Calculated properties

Cu2AgInTiSe4 (P-42m) | MACE-MPA-0 (machine-learned potential) (remark: doubtful: the cell and its end members may not have kept one structure) | mixing energy relative to Ag3InTiSe4 and Cu3InTiSe4 in the P-43m structure: -19.81 meV atom⁻¹